Computed values

the gas-phase dissociative ionization e⁻ + CF3OH → CF2OH + F⁺ + 2 e⁻, parent molecule: trifluoromethanol; CCSD(T)//ωB97X-D3(BJ); 0 K thermochemical limit for the reaction: 22.79 eV
otherwise H-passivated Si(110) surface, reaction B2H6(g) → BH3* + BH3(g) (dissociative adsorption) at two bonded surface atoms (bare Ge and bare Ge), 1.25 nm² cell; r²SCAN+rVV10 (remark: this method missed its lab check on barriers; the products lie above the transition state; the saddle covers only part of the step); energy barrier measured from the adsorbed state: 0.93 eV; transition-state energy relative to the separated reactants: 0.63 eV; overall energy barrier including desorption (largest rise from any state to a later one): 1.37 eV
gaseous C2F5I, name: pentafluoroiodoethane; binary-encounter-Bethe (BEB) theory on Hartree-Fock orbitals with an ωB97M-V threshold (remark: not checked against measurements); total electron-impact ionization cross section at 12 eV: 0.568 Å²; total electron-impact ionization cross section at 15 eV: 1.62 Å²; total electron-impact ionization cross section at 20 eV: 3.18 Å²; total electron-impact ionization cross section at 30 eV: 6.44 Å²; total electron-impact ionization cross section at 50 eV: 9.90 Å²; total electron-impact ionization cross section at 70 eV: 11.2 Å²
free-standing wurtzite (P6_3mc) ZnO(11-20) slab with 10 cation layers, with 1 × (O added as a peroxide) on each face per 29 Å² cell; r²SCAN+rVV10 (remark: not checked against measurements); vertical distance from cation layer 1 to cation layer 2, counted from the surface and averaged over the upper and lower faces: 1.582 angstrom; vertical distance from cation layer 2 to cation layer 3, counted from the surface and averaged over the upper and lower faces: 1.639 angstrom; vertical distance from cation layer 3 to cation layer 4, counted from the surface and averaged over the upper and lower faces: 1.598 angstrom; vertical distance from cation layer 4 to cation layer 5, counted from the surface and averaged over the upper and lower faces: 1.624 angstrom; vertical distance from cation layer 5 to cation layer 6, counted from the surface and averaged over the upper and lower faces: 1.604 angstrom
F₂ over a complete fcc-hollow H adlayer on Ru(0001), coverage 0.99 per nm², reacted: split into HF (with H from the surface, unbound) and F (on Ru), 1 F-F bond opened; RPBE; shortest F-H bond length between adsorbate and surface: 0.94 angstrom
an antiparallel bilayer of GaSe-type AlTe on InSe in AbbA AccA stacking, sites lettered from the bottom, anions in capitals, strained to a common lattice; HSE06-D3(BJ) on r²SCAN+rVV10 geometries (remark: not checked against measurements; sensitive to the layer spacing, which this method didn't relax); energy relative to AbbA BaaB stacking: 127.67 meV per unit cell
β-silicon nitride (space group No. 176), B–C defect pair (B_Si–C_N), charge +1, spin 1/2, on the N site with 3 Si at a mean 1.73 Å, about C1 symmetry, nucleus: Si with 4 N at 1.70 to 1.91 Å, 2.71 Å from the atom with the most spin; PBEsol on HSE06 geometries (remark: the isotropic part lacks core polarization); Si-29 contact hyperfine constant: -21.7 MHz; ²⁹Si dipolar hyperfine coupling T (A∥ = a_iso + 2T): -2.21 MHz
In-doped layered hexagonal AlN (16.7% of cation sites, layers held flat), clamped to the wurtzite phase's (0001) plane at -3% biaxial strain, one quasi-random Al40In8N48 cell; r²SCAN+rVV10; effective coordination number of Al: 3.4; average bond length l_av of Al: 1.802 angstrom; effective coordination number of In: 3.2; average bond length l_av of In: 2.027 angstrom; effective coordination number of N: 3.2; average bond length l_av of N: 1.820 angstrom